Formula; Case; Functional; Remark; Result
gas-phase ligand exchange between In(CH3)3 and Si2H6 to form InH(CH3)2 and CH3SiH2SiH3; -; PBE0-D3(BJ)//ωB97X-D3(BJ); not checked against measurements; activation enthalpy ΔH‡ at 298 K for the singlet pathway from isolated reactants 105.6 kJ/mol
the gas-phase reaction InMe2Cl + HF → InMeFCl + CH4; -; ωB97M-V//PBE0-D3(BJ); "not checked against measurements; the barrier from the reactants' complex may be much higher"; "enthalpy of activation at 298 K (one step, relative to separated reactants) 27.1 kJ/mol; Gibbs free energy of activation at 298 K and 1 bar (one step, relative to separated reactants) 66 kJ/mol; Gibbs free energy of activation at 500 K and 1 bar (one step, relative to separated reactants) 93 kJ/mol; Gibbs free energy of activation at 700 K and 1 bar (one step, relative to separated reactants) 121 kJ/mol"
the gas-phase reaction Nb(OMe)5 + NH3 → Nb(NH2)(OMe)4 + MeOH; -; ωB97M(2)//PBE0-D3(BJ); "not checked against measurements; the saddle lies below the separated products; the barrier from the reactants' complex may be much higher"; enthalpy of activation at 298 K (one step, relative to separated reactants) 13.7 kJ/mol
gas-phase reaction AsH2(tBu) + HF → AsH(tBu)F + H2; -; ωB97M-V//PBE0-D3(BJ); "not checked against measurements; the barrier from the reactants' complex may be much higher"; "enthalpy of activation at 298 K (one step, relative to separated reactants) 198.1 kJ/mol; Gibbs free energy of activation at 298 K and 1 bar (one step, relative to separated reactants) 238 kJ/mol; Gibbs free energy of activation at 500 K and 1 bar (one step, relative to separated reactants) 266 kJ/mol; Gibbs free energy of activation at 700 K and 1 bar (one step, relative to separated reactants) 294 kJ/mol"
addition RuO4(g) + SiH4(g) → RuO2(SiH3O)(OH)(g); -; CCSD(T)//ωB97X-D3(BJ); "not checked against measurements; its basis overbinds saddles with such heavy atoms, so the barrier is probably too low"; activation enthalpy ΔH‡ at 298 K for the singlet pathway from isolated reactants 32.3 kJ/mol
gas-phase reaction Ni(dmap)2 + H → Ni(CH3N(CH3)CHCH(CH3)O)(dmap) + H2; dmap: 1-dimethylamino-2-propoxide; ωB97M-V//ωB97X-D3(BJ); "this method missed its lab check on activation energies; spin-contaminated"; ΔH‡ (298 K, doublet path, vs. separated reactants) 28.4 kJ/mol
gas-phase reaction Ag(Me-amd) + H2O → Ag(OH) + HMe-amd; Me-amd: N,N'-dimethylacetamidinato; r2SCAN-D4//PBE0-D3(BJ); "not checked against measurements; the saddle lies below the separated products; the reactants first form a complex; the barrier from the reactants' complex may be much higher"; enthalpy of activation at 298 K (one step, relative to separated reactants) -75.5 kJ/mol
gas-phase reaction BMe3 + HF → BMe2F + CH4; -; PBE0-D3(BJ); "not checked against measurements; the barrier from the reactants' complex may be much higher"; "enthalpy of activation at 298 K (one step, relative to separated reactants) 64.2 kJ/mol; single-step activation entropy from isolated reactants at T = 298 K, p = 1 bar -154 J/(mol K)"
gas-phase reaction SiH(CH3)3 + HCl → SiHCl(CH3)2 + CH4; -; ωB97M-V//ωB97X-D3(BJ); this method missed its lab check on activation energies; activation enthalpy ΔH‡ at 298 K for the singlet pathway from isolated reactants 145.4 kJ/mol
gas-phase reaction ZrCl3(NHEt) → ZrCl3(NH2) + C2H4; -; ωB97M(2)//PBE0-D3(BJ); not checked against measurements; ΔH‡ (298 K), one step 307.6 kJ/mol
the gas-phase reaction Si5H12 + HF → Si(SiH3)3F + SiH4; -; r2SCAN-D4//PBE0-D3(BJ); "not checked against measurements; the barrier from the reactants' complex may be much higher"; enthalpy of activation at 298 K (one step, relative to separated reactants) 144.4 kJ/mol
the gas-phase reaction Hf(OMe)4 + H2S → Hf(OMe)3(SH) + MeOH; -; PBE0-D3(BJ); "not checked against measurements; the saddle lies below the separated products; the barrier from the reactants' complex may be much higher"; "enthalpy of activation at 298 K (one step, relative to separated reactants) 2.2 kJ/mol; single-step activation entropy from isolated reactants at T = 298 K, p = 1 bar -143 J/(mol K)"